compound  case  theory  remark  oxygen-17 quadrupolar coupling C_Q [MHz]
amorphous In-Ga-Zn-O (In:Ga:Zn = 1:4:1)  O atom (bonded to 3 In; 3.41 Å from the defect) at interstitial H (charge +1; as a hydroxyl; nearest metals Zn at 2.4 Å, Ga at 2.5 Å, Ga at 2.5 Å, In at 2.7 Å and In at 2.8 Å)  HSE06 on r2SCAN geometries  such values missed their lab check; a learned potential made the glass  4.51